crystal; symmetry; functional; result
goethite (FeO(OH)); Pnma; r2SCAN+rVV10; "Λ50 at 300 K (phonon BTE, r2SCAN) 46.0 nm; four-phonon scattering fraction for heat-carrying modes at 300 K from the Boltzmann transport equation with r2SCAN 4.5 %"
VW6O12; #1; r2SCAN; "Λ50 at 300 K (phonon BTE, r2SCAN) 123.8 nm; four-phonon scattering fraction for heat-carrying modes at 300 K from the Boltzmann transport equation with r2SCAN 3.1 %; κL/κL,bulk for a grain size of 50 nm (r2SCAN, 300 K) 33 %"
NiPtS2Br2; #164; r2SCAN+rVV10; "Λ50 at 300 K (phonon BTE, r2SCAN) 117.3 nm; four-phonon scattering fraction for heat-carrying modes at 300 K from the Boltzmann transport equation with r2SCAN 6.9 %"
BaMnAsF; #129; r2SCAN; "Λ50 at 300 K (phonon BTE, r2SCAN) 29.5 nm; four-phonon scattering fraction for heat-carrying modes at 300 K from the Boltzmann transport equation with r2SCAN 7.2 %"
Sn3Ge4Si; Pmn21; r2SCAN+rVV10; "Λ50 at 300 K (phonon BTE, r2SCAN) 454.1 nm; four-phonon scattering fraction for heat-carrying modes at 300 K from the Boltzmann transport equation with r2SCAN 10.0 %"
BaBe8As2P4; Immm; r2SCAN+rVV10; "Λ50 at 300 K (phonon BTE, r2SCAN) 19.9 nm; four-phonon scattering fraction for heat-carrying modes at 300 K from the Boltzmann transport equation with r2SCAN 7.0 %"
zinc cobaltite; #160; r2SCAN; "Λ50 at 300 K (phonon BTE, r2SCAN) 130.2 nm; four-phonon scattering fraction for heat-carrying modes at 300 K from the Boltzmann transport equation with r2SCAN 4.1 %; lattice heat conductivity over linear thermal expansivity (λ_lat/α) at 300 K with the r2SCAN functional 3.42 MW/m"
NiPtS2Cl2; #166; r2SCAN+rVV10; "Λ50 at 300 K (phonon BTE, r2SCAN) 96.3 nm; four-phonon scattering fraction for heat-carrying modes at 300 K from the Boltzmann transport equation with r2SCAN 9.0 %"
Sc2PdB3C3Bi; #143; r2SCAN; "Λ50 at 300 K (phonon BTE, r2SCAN) 26.8 nm; four-phonon scattering fraction for heat-carrying modes at 300 K from the Boltzmann transport equation with r2SCAN 6.9 %"
PbZnO2; Pnma; r2SCAN+rVV10; "Λ50 at 300 K (phonon BTE, r2SCAN) 15.8 nm; four-phonon scattering fraction for heat-carrying modes at 300 K from the Boltzmann transport equation with r2SCAN 14.3 %"
NaBaBr3; #62; r2SCAN; "Λ50 at 300 K (phonon BTE, r2SCAN) 4.3 nm; four-phonon scattering fraction for heat-carrying modes at 300 K from the Boltzmann transport equation with r2SCAN 17.0 %"
cobalt thiogallate; #82; r2SCAN; "Λ50 at 300 K (phonon BTE, r2SCAN) 156.4 nm; four-phonon scattering fraction for heat-carrying modes at 300 K from the Boltzmann transport equation with r2SCAN 6.3 %"
zircon gadolinium vanadate; -; r2SCAN; "Λ50 at 300 K (phonon BTE, r2SCAN) 38.3 nm; four-phonon scattering fraction for heat-carrying modes at 300 K from the Boltzmann transport equation with r2SCAN 6.4 %"
patronite vanadium tetrasulfide; -; r2SCAN+rVV10; "Λ50 at 300 K (phonon BTE, r2SCAN) 38.1 nm; four-phonon scattering fraction for heat-carrying modes at 300 K from the Boltzmann transport equation with r2SCAN 10.4 %"
HgZn2Sb3; #14; r2SCAN; "Λ50 at 300 K (phonon BTE, r2SCAN) 28.4 nm; four-phonon scattering fraction for heat-carrying modes at 300 K from the Boltzmann transport equation with r2SCAN 23.7 %"
Mg3Zn3Mn2Mo7ON14; P3m1; r2SCAN; "Λ50 at 300 K (phonon BTE, r2SCAN) 16.1 nm; four-phonon scattering fraction for heat-carrying modes at 300 K from the Boltzmann transport equation with r2SCAN 12.2 %; κL(isotopically pure)/κL(natural) − 1 (r2SCAN, 300 K) 16.5 %"
Li8ZrW6N12; #12; r2SCAN; "Λ50 at 300 K (phonon BTE, r2SCAN) 70.8 nm; four-phonon scattering fraction for heat-carrying modes at 300 K from the Boltzmann transport equation with r2SCAN 3.7 %"
Bi2Se2S; #62; r2SCAN+rVV10; "Λ50 at 300 K (phonon BTE, r2SCAN) 13.5 nm; directionally averaged lattice thermal conductivity κl at 300 K for a monoisotopic composition (Peierls–Boltzmann equation, r2SCAN) 0.99 W/(m·K); four-phonon scattering fraction for heat-carrying modes at 300 K from the Boltzmann transport equation with r2SCAN 8.9 %; lattice contribution to the thermal conductivity at 300 K, maximized over direction (Boltzmann equation, r2SCAN functional) 1.61 W/(m·K)"
CdSnP14; #62; r2SCAN; "Λ50 at 300 K (phonon BTE, r2SCAN) 23.5 nm; directionally averaged lattice thermal conductivity κl at 300 K for a monoisotopic composition (Peierls–Boltzmann equation, r2SCAN) 3.40 W/(m·K); four-phonon scattering fraction for heat-carrying modes at 300 K from the Boltzmann transport equation with r2SCAN 9.0 %"
MgCo2O4; P4122; r2SCAN; "Λ50 at 300 K (phonon BTE, r2SCAN) 151.8 nm; four-phonon scattering fraction for heat-carrying modes at 300 K from the Boltzmann transport equation with r2SCAN 3.5 %; lattice heat conductivity over linear thermal expansivity (λ_lat/α) at 300 K with the r2SCAN functional 5.20 MW/m"
Rb5AlO4; #61; r2SCAN; "Λ50 at 300 K (phonon BTE, r2SCAN) 12.4 nm; four-phonon scattering fraction for heat-carrying modes at 300 K from the Boltzmann transport equation with r2SCAN 12.4 %"
cerium oxyselenide; #58; r2SCAN; "Λ50 at 300 K (phonon BTE, r2SCAN) 7.5 nm; four-phonon scattering fraction for heat-carrying modes at 300 K from the Boltzmann transport equation with r2SCAN 10.3 %"
Eu2FeH6; Fm-3m; r2SCAN; "Λ50 at 300 K (phonon BTE, r2SCAN) 112.1 nm; four-phonon scattering fraction for heat-carrying modes at 300 K from the Boltzmann transport equation with r2SCAN 7.0 %"
AuAlSnTe4; P2/m; r2SCAN+rVV10; "Λ50 at 300 K (phonon BTE, r2SCAN) 6.0 nm; four-phonon scattering fraction for heat-carrying modes at 300 K from the Boltzmann transport equation with r2SCAN 18.3 %"